clean GaN(10-10), P atom (bonded to 3 H, and to Ga of the surface) of intact adsorbed PH3, coverage = 1.01/nm2 by PBEsol ΔSCF on r2SCAN+rVV10 geometries (remark: not checked against measurements) => P 2p3/2 binding energy shift relative to P bonded to 3 H in gas-phase PH3 -0.31 eV
clean (-111) face of HfO2 in the monoclinic phase, P atom (in Cl2P; bonded to 2 Cl, and to O of the surface) of reacted PCl3 (split into Cl2P (on Hf and O) and Cl (on Hf)), coverage = 0.76/nm2 by PBEsol ΔSCF on r2SCAN+rVV10 geometries (remark: not checked against measurements; other products may be lower) => P 2p3/2 binding energy shift relative to P bonded to 3 Cl in gas-phase PCl3 -1.36 eV